Calculated properties

According to DFT (PBEsol), a single Mo adatom on Rh(111) has a shortest distance to an Rh atom at the most stable adsorption site of 2.28 Å, a height h at the preferred adsorption site, above the top atom of the clean surface of 1.65 Å, a q_Bader at the most stable adsorption site of 0.71 e, an unsigned Hirshfeld spin moment of the adatom in its ground-state adsorption site of 0.00 μB and a ΔE(hcp − fcc) of -0.210 eV.